PbTiTe$_{3}$ (space group Amm2, #38) was studied in rev-vdW-DF2 (remark: doubtful), where its electronic density of states near the Fermi level (within about 0.2 eV) equals 0.496 states/eV per atom. Within GGA-PBE, MgZn$_{2}$Te$_{3}$ (space group Imm2, #44) ((001) biaxial strain, ε = +1%) is found to have a hole effective mass m$_{h}$* harmonically averaged over directions of 0.249 m_e. TaNbP2 (space group Imm2) (+1% biaxial strain in the (010) plane) was studied in LDA, where its maximum distance from Nb to its first-shell neighbors equals 2.519 Å and its strain perpendicular to the (010) plane equals -0.862 %. BiTaC$_{2}$ (space group P6$_{3}$mc, #186) (lattice fixed to that of BiVC$_{2}$) was studied in PBE+D3(BJ) (remark: doubtful), where its hole effective mass m$_{h}$* harmonically averaged over directions equals 0.274 m_e. Within r²SCAN, Fe$_{2}$Ni$_{4}$GeSi (space group P4/mmm, #123) ((001) biaxial strain, ε = +2%) is found to have a net magnetic moment μ of 0.90 μ_B/atom. Within rigid-ion Morse (force field), ordered Mg$_{0.4}$Zn$_{0.6}$O (space group Imm2, #44) is found to have a minimum optical phonon frequency ω$_{min}$ at the Γ point (imaginary modes negative) of 79.45 cm-1. ScPd$_{4}$AuZn$_{2}$ (space group R$\bar{3}$m, #166) was studied in GGA-PBE, where its ρ equals 10.42 g/cm^3, its nearest-neighbor distance averaged over all atoms equals 2.700 Å, its a-axis length equals 4.463 Å, its c equals 22.12 Å and its average distance from the Sc site to its 8 nearest neighbors equals 2.714 Å. Within GGA-PBE, YLuO3 (space group P3m1) (-3% biaxial strain in the (0001) plane) is found to have a static ε$_{r}$ of 19.9. HfZrNbN$_{3}$ (space group P$\bar{3}$m1, #164) (P$\bar{3}$m1 ordered phase, 33% dissimilar pairs) was studied in optB86b-vdW (remark: doubtful: it includes the strain energy of another functional's geometry), where its enthalpy of formation equals -1.71 eV per atom. NaCl-type lanthanum monosulfide was studied in LDA, where its electronic density of states near the Fermi level (within about 0.2 eV) equals 0.466 states/eV per atom, its ⟨v$_{F}$⟩ equals 8.603 10⁵ m/s, its G$_{Hill}$ equals 41.21 GPa, its isotropic Young's modulus in the Voigt–Reuss–Hill (VRH) scheme equals 108.3 GPa, its C$_{11}$ equals 235.7 GPa and its C$_{12}$ equals 27.37 GPa. Mo2SSe3 (space group P3m1) was studied in GFN1-xTB (tight binding) (remark: doubtful: it relaxed to a cell whose proportions differ from the given one's by over 8%), where its theoretical E$_{g}$ (direct) equals 0.564 eV. LaCo$_{3}$B$_{4}$O$_{12}$ (space group R32, #155) ((0001) biaxial strain, ε = +2%) was studied in LAK, where its electron effective mass m* equals 2.16 m_e.